DFT results

[rev-vdW-DF2] the reaction TaNI4* → TaNI3* + I* on N-terminated ε-TaN(10-11): Ta-I distance in the transition state (breaking bond) = 3.40 Å, magnitude of the transition state's imaginary frequency (rigid slab) = 18 cm-1, net Bader charge on the adsorbate in the transition state = -1.41 e, zero-point correction to the forward barrier = 0.00 eV